Simulation summary

crystal	case	functional	Bader charge of the Rh atom in charge state +3 [e]	Bader charge of the Rh atom in charge state +2 [e]	Bader charge of the Rh atom in charge state +1 [e]	Bader charge of the Rh atom in charge state 0 [e]	Bader charge of the Rh atom in charge state -1 [e]	Bader charge of the Rh atom in charge state -2 [e]
trigonal yttrium oxide fluoride	Rh_Y	r2SCAN	1.99	1.81	1.62	1.40	0.95	0.49